DFT results

At the N12 level, P on the Sb site (site 2 of 3) in hexagonal Sb2Te (space group P-3m1) (1-in-24 replacement) shows a density of states within about 0.4 eV of the Fermi level of 0.160 states/eV per atom.
At the GGA-PBEsol level, monoclinic Ba1 Li2 S1 Si1 Te3 (space group Cm) shows a density of 4.371 g/cm³, a mean distance to the nearest neighbour of 2.519 Å, a lattice constant a of 8.610 Å, a lattice constant b of 10.44 Å, a lattice constant c of 6.518 Å and a β of the conventional cell of 129.6 °.
According to PET-OMat-S (machine-learned potential), a neutral vacant Ti site (site 2 of 2) in hexagonal C2 Ge1 P1 Ti4 (space group P-6m2) (32-site supercell, all Δμ = 0 relative to the elemental phases) has a formation energy of 4.57 eV.
At the r2SCAN+D3(BJ) level, monoclinic Al2 S3 Se1 Te1 (space group Cm) shows a volume of 24.1 Å³/atom.
According to GGA-PBEsol, tetragonal Al3 Ir6 Nb2 Si1 (space group I4mm) has a density of states within about 0.4 eV of the Fermi level of 0.247 states/eV per atom.
According to EAM (force field), triclinic Fe2 Ni1 Pd2 Pt5 (space group P1) has a bulk modulus of 242 GPa.
At the HSE level, monoclinic Co1 Ge1 Zr2 (space group P2_1/m) shows a calculated band gap of 0.00 eV.
According to GGA-PBEsol, the (101) surface of SrCa5Zn4 (space group P4/mmm) (10.8 Å film) has a work function of 3.12 eV.
At the vdW-DF2 level, hexagonal Au1 P1 Sr1 (space group P-6m2) (remark: doubtful: it includes the strain energy of another functional's geometry) shows a formation energy of -0.89 eV/atom.
According to vdW-DF, Se on the F site (site 2 of 3) in orthorhombic Ba2 F5 (space group Ibam) (1-in-20 replacement) (remark: doubtful: the average over energy may be far from the value at the Fermi level itself, and can even change the other way) has a density of states within about 0.4 eV of the Fermi level of 0.101 states/eV per atom.
According to OFR2, orthorhombic Al1 N2 Zr4 (space group Cmcm) has a density of states within about 0.4 eV of the Fermi level of 0.414 states/eV per atom.
According to HSE, the (10-10) face of hexagonal Ge2 La1 Mn3 (space group P6_3/mmc) (3.5 Å thin film) has a density of states within about 0.2 eV of the Fermi level of 0.453 states/eV per atom, a spin polarisation near the Fermi level of -8.94 % and a largest spin moment on one atom of 4.351 μB.
At the GGA-PBEsol level, ScRhPtIn (space group I-4m2) shows an elastic constant C13 of 145.7 GPa, an elastic constant C33 of 229.5 GPa, an elastic constant C44 of 90.77 GPa, a Poisson's ratio (Hill average) of 0.318, a longitudinal speed of sound in a polycrystal of 4.749 km/s and a transverse speed of sound in a polycrystal of 2.452 km/s.
At the HSE level, a neutral vacant Sc site (next to 1 Ga and 5 Te) in tetragonal Ga1 Sc5 Te4 (space group I4/m) (periodic cell with 30 atoms) shows a density of states within about 0.4 eV of the Fermi level of 0.296 states/eV per atom.
According to r²SCAN, a neutral Cu-on-Sn antisite (site 1 of 2) in monoclinic Cu1 Ga1 O8 Sn3 (space group Cm) (periodic cell with 26 atoms) has a density of states within about 0.4 eV of the Fermi level of 0.399 states/eV per atom.
At the DFT-LDA level, tetragonal Ca6 O8 Ta1 (space group I4/mmm) shows a density of states within about 0.4 eV of the Fermi level of 0.288 states/eV per atom.
According to HISS, a neutral Mg-on-Rh antisite (site 4 of 4) in Mg3LaRh8 (space group Cm) (36-atom cell) has a density of states within about 0.4 eV of the Fermi level of 0.486 states/eV per atom.
At the DD-RSH-CAM level, Bi on the Mn site in cubic H6 K2 Mn1 (space group Fm-3m) (1-in-4 replacement) (remark: doubtful: the run may have ended in a false, metastable or unconverged electronic or spin state) shows a net spin moment of the cell of 8 μB.
At the r²SCAN level, a neutral vacant Mo site in orthorhombic Mo1 Si4 Ti3 (space group Pmmm) (periodic cell with 32 atoms) shows a mean outward shift of the defect site's first shell of neighbours of -0.093 Å and a largest shift of a host atom of 0.166 Å.
At the r²SCAN level, the (100) face of tetragonal C4 Ta2 W1 Zr1 (space group I-4m2) (8.9 Å thin film) shows a mean distance to the nearest neighbour of 2.135 Å, a distance between the film's outermost nuclei of 6.888 Å and a shortest distance between two atoms of 1.973 Å.
At the Stillinger-Weber (force field) level, triclinic Hg4 Se1 Te4 Zn1 (space group P1) shows a volume of 31.3 Å³/atom.
At the rev-vdW-DF2 level, Pb on the Al site in tetragonal Al1 Te4 Zn2 (space group P-42m) (1-in-4 replacement) shows a density of states within about 0.4 eV of the Fermi level of 0.538 states/eV per atom.
At the r²SCAN level, a (110) surface slab of Au2 Cu1 Ta1 (approximately 8 Å thick) shows a work function of 4.58 eV.
At the GGA-PBEsol level, the (010) face of monoclinic Al1 As1 Ge1 Sr2 (space group P2_1/m) (12.8 Å thin film) shows a surface energy of 0.78 J/m2.
At the r²SCAN level, the (010) face of monoclinic As1 Ga2 P1 (space group P2_1/m) (13.7 Å thin film) shows an electron affinity of 4.32 eV.
According to WC, the (100) surface of CaRuCoSi2 (space group I-4m2) (6.0 Å film) has a work function of 3.88 eV.
According to HSE, a neutral vacant O site (next to 1 Ir) in orthorhombic In2 Ir1 O6 (space group Pnnm) (36-site supercell, all Δμ = 0 relative to the elemental phases) (remark: doubtful: it includes the strain energy of another functional's geometry) has a formation energy of 0.50 eV.
At the rVV10 level, Br substituting for S (site 3 of 4) in Hf3NbS8 (space group P-3m1) (1 in 24) shows a density of states within about 0.4 eV of the Fermi level of 0.340 states/eV per atom.
At the GGA-PBEsol level, orthorhombic Ag1 Ga2 Pd6 (space group Fmmm) shows a density of states within about 0.4 eV of the Fermi level of 0.382 states/eV per atom, a shear modulus (Hill average) of 49.64 GPa, a Young's modulus (Hill average) of 136.1 GPa, a highest zone-centre vibration of the computed cell of 219.5 cm⁻¹, a Poisson's ratio (Hill average) of 0.371 and a longitudinal speed of sound in a polycrystal of 4.654 km/s.
At the r²SCAN level, Y on the La site in monoclinic C1 Ge2 La2 Ru2 (space group C2/m) (1-in-8 replacement) shows a substitution energy of 0.09 eV.
At the HSE level, a 2D sheet of rhombohedral I6 In2 Zr1 (space group R-3) (3 monolayers) shows a calculated band gap of 1.96 eV.
At the HSE level, the (11-20) face of trigonal Ga1 Ge1 In1 Te3 (space group P3m1) (4.2 Å thin film) shows a calculated band gap of 1.09 eV.